DFT results

bare Mo(110), Cl atom (bonded to 3 Mo of the surface) of adsorbed atomic Cl, coverage 0.89 per nm² by r2SCAN+rVV10 => minimum adsorbate–substrate bond length d(Cl–Mo) 2.50 Å, maximum bond length r_max(Cl–Mo_surf) 2.57 Å, z − z(top heavy atom of the adsorbate-free surface) 1.9 Å